formula, symmetry, expt., functional, shear modulus [GPa], Young's modulus [GPa]
Er4CuS3, Cmmm, -, r2SCAN, 46, 118
thortveitite-type Mn2P2O7, C2/m, -, r2SCAN+U, 53, 139
fluor-topaz (Al2SiO4F2), -, Young's modulus 300 GPa (topaz), r2SCAN, 116, 282
ZrV3O9, Cc, -, r2SCAN+U, 24, 59
ZrFe4As2, Pnnm, -, r2SCAN, 55, 146
Sr2FeN2, C2/m, -, r2SCAN, 31, 80
Ba4Si3Br2, P2_1/m, -, r2SCAN+rVV10, 13, 34
MnFe2Al3, P4/mmm, -, PBEsol, 108, 268
RhAl2, Fd-3m, -, r2SCAN, 65, 169
stannite Cu2ZnSiS4, I-42m, -, r2SCAN, 39, 101
NiTeO4, P2_1/c, -, r2SCAN+U, 93, 235
Hf6NiGa2, P-62m, -, r2SCAN, 74, 186